Simulation summary

Q: What does RPBE-D3//r2SCAN+rVV10 give for SiF4 adsorbed on hydroxylated hexagonal La2O3(0001), with 10.0 OH per nm² (coverage 0.83 per nm², intact) (remark: not checked against measurements; one of several forms of this termination; the surface is metastable, as it has a lower form; a bond of the surface opens)?
A: The E_ads (negative for stable adsorption) is -1.84 eV.

Q: What does DD-PBE0 on HSE06 geometries give for Ti at an interstitial site (Ti_i) in alpha-GaN (charge +1, spin 3/2, about C3v symmetry, nucleus: Ga with 4 N at 1.92 to 2.04 Å and 1 Ti at 2.56 Å, 2.56 Å from the atom with the most spin, mean of 3 alike) (remark: the ground state is unsure)?
A: The ⁶⁹Ga quadrupole coupling constant is 23.1 MHz and the N↑ − N↓ in the atom's Voronoi cell is 0.060 electrons.

Q: What does PBE0-D3(BJ) give for the gas-phase reaction GeH4 + H2S → GeH3(SH) + H2?
A: The size of the imaginary frequency along the reaction coordinate at the transition state is 1432 1/cm, the internuclear distance of the partially broken S-H bond in the activated complex is 1.710 angstrom, the internuclear distance of the partially broken Ge-H bond in the activated complex is 1.839 angstrom, the internuclear distance of the partially formed H-H bond in the activated complex is 0.966 angstrom and the Ge-S distance of the forming bond at the TS is 2.662 angstrom.

Q: What does DFT-r2SCAN give for O-doped GaAs (F-43m, 3.4×10²⁰ cm⁻³, 1.56% of As sites substituted) (periodic array of neutral dopants, at the undoped r2SCAN lattice, no spin-orbit coupling) (remark: not checked against measurements)?
A: The VBM energy of the doped crystal relative to the pristine VBM, after alignment at the host cores is -0.035 eV, the Bloch character retained by the valence band edge is 95 % and the percentage contribution of oxygen to the valence band maximum (VBM) is 0.5 %.

Task: estimate the DFT-r2SCAN result for the H–Na complex (H_i–Na_Zn) in sphalerite (ZnS) (charge 0, C3v symmetry, local vibrational mode: the 3rd highest of 8, 2-fold degenerate).
Answer: fractional contribution of the defect's sodium atom to the kinetic energy of the mode 0.24, fractional contribution to the mode's kinetic energy from the largest contributor of 3 sulfur atoms 2.53 Å from the defect's sodium 0.20, mode kinetic energy fraction on S at 2.53 Å from the defect Na atom (2nd highest value among 3 such neighbors) 0.20 and mode kinetic energy fraction on S at 2.53 Å from the defect Na atom (3rd highest value among 3 such neighbors) 0.20

Task: estimate the scalar-relativistic MP2 result for the isolated neutral Ni–Se diatomic system (lowest electronic state found, spin-unrestricted) (remark: unlike r2SCAN's).
Answer: excess of α over β electrons at an interatomic distance of 1.4 Å 0.00, excess of α over β electrons at an interatomic distance of 1.5 Å 0.00 and excess of α over β electrons at an interatomic distance of 1.6 Å 0.00

Q: What does DFT-r2SCAN give for the P–N complex (P_Si–N_O) in α-quartz SiO2 (charge 0, C1 symmetry, atom: the defect's P, with 1 N and 3 O as neighbours)?
A: The on-site force constant along the stiffest axis (all other atoms fixed) is 79.6 eV/Å², the on-site force constant along the intermediate principal axis (all other atoms fixed) is 52.8 eV/Å² and the on-site IFC (softest axis, other atoms fixed) is 48.4 eV/Å².

Task: estimate the ωB97M-V/SMD//B3LYP-D4 with no outer waters result for the [Co(C6H4N3)(H2O)5]²⁺ complex in water (octahedral, quintet, ligand bound by 1 ring N; ligand, in any protonation state: benzotriazole) (remark: a ligand is largely a radical, so the oxidation state is only formal).
Answer: HOMO energy -9.886 eV, lowest unoccupied molecular orbital (LUMO) energy (state may be diffuse) -3.540 eV, solvation energy from a continuum solvent model -773.1 kJ mol⁻¹ and molecular dipole moment referenced to the center of mass 7.19 D